Simulation summary

With r2SCAN-L, we obtain for ZrCoPt2 [I4/mmm] (remark: doubtful: it includes the strain energy of another functional's geometry) a ΔEf of -0.73 eV atom⁻¹.

Calculations on monoclinic Zn9CaSr2(100) surface [C2/m] (4.5 Å thin film) with PBEsol yield a specific surface energy of 0.77 J/m².

Calculations on a neutral Ge antisite on the Ag site (GeAg) in tetragonal Ag2CaGe2 [I4/mmm] (supercell of 25 atoms) with r2SCAN yield a mean outward displacement of first-shell atoms from the defect site of -0.045 Å and a largest host-atom relaxation distance of 0.087 Å.

With LDA, we obtain for Ir substituting for Si in ε-FeSi [P213] (12.5% Ir) (remark: doubtful: the moment doesn't fit the electron count, so bands are partly filled on this k-mesh) a calculated energy separation between the highest filled and lowest empty states of 0.000 eV.

Calculations on hexagonal Mo2TaC(11-20) surface [P63/mmc] (6.0 Å thin film) with r2SCAN yield a mean nearest-neighbour distance of 2.202 Å and a film thickness t from the outermost nuclear positions of 4.811 Å.

With r2SCAN, we obtain for a Cr dopant on a W site (CrW) in tetragonal Mo5W4 [I4/mmm] (1 out of 12) an a-axis lattice constant of 9.447 Å, a length of lattice vector c of 3.147 Å, an average of the 8 shortest interatomic distances from the doping site of 2.701 Å and a lattice volume change on a per-atom basis of -0.930 %.

With r2SCAN-L, we obtain for MgBeGe2P3Sb [P1] an atomic volume of 21.5 Å³/atom.

Calculations on tetragonal Rh2CeGe2(100) surface [I4/mmm] (6.2 Å thin film) with HSE06 yield a net spin moment of 0.24 μ_B/atom.